DFT results

- lanthanum nickel antimonide (La4Ni3Sb8) in Fmm2, orthorhombic, cadmium substitutional on antimony (site 3 of 3), substitution level 1/16: MACE-MPA-0 (machine-learned potential) substitutional energy 1.2 eV
- intermetallic TaV2W3 in P4/mmm, tetragonal, niobium substitutional on tungsten (next to 8 V and 6 W), substitution level 1/12: HSE06 (remark: doubtful: it includes the strain energy of another functional's geometry) substitutional energy 0.3 eV
- calcium nickel silicide (CaNi3Si2) in P6/mmm, hexagonal, zirconium substitutional on calcium, substitution level 1/6: r²SCAN+rVV10 substitutional energy -0.5 eV
- Y4AlS3 in Cmmm, Ga substituting for Al, 1 in 4: r²SCAN+SOC (remark: doubtful: it includes the strain energy of another functional's geometry) substitutional energy -1.1 eV